DFT results

(101)-oriented alpha-cristobalite SiO2 with 4.9 Q3 Si-OH surface sites per nm², band of the bend of OH bonded to Si (mixed with the rock of CH3 bonded to Si; Si-O stretch of OH bonded to Si; 2 modes per cell) at the reacting site after the step O-H* + SiMe3(NMe2) → O-SiMe3* + HNMe2, in-plane cell area of 1.6 nm²; r²SCAN+rVV10 (remark: such values missed their lab check in r2SCAN+rVV10; the product may have lower forms); intensity-weighted mean harmonic frequency 894 cm^-1
o-hafnium oxide in Pca21, Si replacing Hf paired with Sr replacing Hf, charge -2, C1 symmetry, local vibrational mode: the highest of 3; RPBE at r²SCAN's lattice (remark: its lab check passed, but had no case like this); vibrational frequency in the harmonic approximation 851 cm^-1